DFT results

HSE06 run on AuAg₂Zn (space group No. 12) finished: calculated electronic band gap = 0.0 eV
evGW0@r2SCAN run on SrCaPb2TeSe3 (space group Pm) finished: calculated electronic band gap = 2.2 eV
HSE06 run on GaBP₂ (space group No. 160), +2% biaxial strain parallel to (0001) finished: calculated electronic band gap = 1.4 eV
HSE03 run on HfCrAg (space group No. 129) finished: calculated electronic band gap = 0.0 eV